Formula & Space group & System & Theory & Remark & Result & experiment \\
\hline
Ge4Li12Na3O16Rb & I4/m, no. 87 & - & DFT (r2SCAN) & - & energy of formation -2.1 eV per atom & - \\
Hf2TlN & P63/mmc & - & DFT (r2SCAN) & - & bulk modulus 152 GPa & - \\
HgHo2O4 & C2/m, no. 12 & (20-1) surface plane & DFT (r2SCAN) & 4f levels left out & semilocal ionisation energy 6.24 eV; semilocal electron affinity 3.36 eV & - \\
Co2ZnZr2 & Immm, no. 71 & - & DFT (r2SCAN) & - & density 7.67 g/cm³; energy above competing phases 40 meV/atom; cohesive energy 4.74 eV/atom; states at Fermi level 0.58 per eV per atom & - \\
MgHgTe2 & I-42d & (110) surface & r2SCAN+rVV10 & - & semilocal ionisation energy 5.60 eV; semilocal electron affinity 4.33 eV & - \\
Ca4HfO8Ti & Pnnm, no. 58 & - & hybrid DFT (HSE06) & - & energy of formation -3.2 eV per atom & - \\
olivine-type Mg2S4Sn & - & - & r2SCAN+rVV10 & - & elongation of the equilibrium shape 1.1; flatness of the equilibrium shape 1.103; share of the equilibrium shape on its main form of face 39 %; mean surface energy of the equilibrium shape 0.66 J/m²; formation energy of a 5 nm particle -1.060 eV per atom; sphericity of the equilibrium shape 0.94 & - \\
HfZr2Ge2 & P4/mbm & - & r2SCAN+rVV10 & - & energy of formation -0.9 eV per atom & - \\
GeHf2Mn3 & P6_3/mmc, no. 194 & (10-11) surface plane & DFT (r2SCAN) & - & surface energy 2.1 J/m² & - \\
AgCu7In8Te16 & I-4 & (112) surface & DFT (r2SCAN) & - & surface energy 0.4 J/m² & - \\
Ag2BeS4Sn & I-4, no. 82 & elements: metals & DFT (r2SCAN) & - & energy of the cheapest swap of two unlike atoms 1.09 eV & - \\
As4Se8Si & P1, no. 1 & start: r²SCAN & GW (G₀W₀@r2SCAN) & - & calculated band gap 1.5 eV & - \\
polonium dioxide (PoO2) & Fm-3m, no. 225 & - & DFT (r2SCAN) & - & bulk modulus 185 GPa & - \\
rock-salt SnSe & Fm-3m & - & hybrid DFT (HSE06) & without spin-orbit coupling & calculated band gap 0.0 eV & SnSe (Pnma): band gap 0.9 eV (approximate) \\
Nb4Rh & R-3m, no. 166 & - & DFT (r2SCAN) & - & net moment 0.0 μB per atom & - \\
Dy2HfO5 & P-1, no. 2 & - & DFT (r2SCAN) & 4f moments left out & net moment 0.0 μB per atom & - \\
Ca2FeN2 & C2/m & - & DFT (r2SCAN) & - & volume 16 Å³ per atom & - \\
Ba2CrNbO6 & P63/mmc & - & hybrid DFT (HSE06) & - & calculated band gap 3.2 eV & - \\
AsGeY2 & Cmcm, no. 63 & (111) surface plane & r2SCAN+rVV10 & - & surface energy 1.0 J/m² & - \\
ScInSe3 & Cmc21 & - & DFT (r2SCAN) & - & volume 27 Å³ per atom & - \\
K2NiF4-type barium orthoplumbate & - & (001) surface plane & r2SCAN+rVV10 & - & surface energy 0.8 J/m² & - \\
NbPd3Ta2 & Pmma, no. 51 & (011) surface plane & DFT (r2SCAN) & - & work function 4.6 eV & - \\
La3Ni4P4 & Immm & (001) surface, no spin & DFT (r2SCAN) & - & surface energy 1.2 J/m² & - \\
Ga2Pd5Y & I4/mmm, no. 139 & (001) surface plane & the study of adsorption in the RPA (on RPBE's orbitals and structures) & - & energy of CO on one atom less that at its best other site, in the RPA 0.10 eV & - \\
Li3Pt2Y & P-3m1, no. 164 & (01-12) surface plane & DFT (r2SCAN) & - & work function 3.4 eV & - \\
alpha-titanium silicon carbide & - & - & DFT (r2SCAN) & - & elongation of the equilibrium shape 1.37; flatness of the equilibrium shape 1; share of the equilibrium shape on its main form of face 45.9 %; mean surface energy of the equilibrium shape 2.38 J/m²; formation energy of a 5 nm particle -0.697 eV per atom; sphericity of the equilibrium shape 0.93 & - \\
CaO4Y2 & Fd-3m, no. 227 & Ca-on-Y antisite defect & r2SCAN, against HSE06's band edges & - & defect's acceptor level, above the valence-band top 1.09 eV; defect's deepest level, from the nearer band edge 1.09 eV & - \\
manganocolumbite (manganese niobate) & - & - & r2SCAN+U & - & shear modulus 64 GPa; Young's modulus 169 GPa & - \\
VTeS & R3m & - & r2SCAN+rVV10 & - & density 5.48 g/cm³; energy above competing phases 191 meV/atom; cohesive energy 4.22 eV/atom; states at Fermi level 0.22 per eV per atom & - \\
As4Hf3Li & P2/c, no. 13 & - & DFT (r2SCAN) & - & bulk modulus 98 GPa & - \\
CdCu2GeSe2Te2 & C2, no. 5 & Cd self-interstitial & r2SCAN+rVV10, against HSE06's band edges & - & defect's donor level, below the conduction-band bottom 0.18 eV; defect's deepest level, from the nearer band edge 0.24 eV & - \\
Fe13Mn3 & Amm2, no. 38 & (111) surface plane & DFT (r2SCAN) & - & surface energy 2.2 J/m² & - \\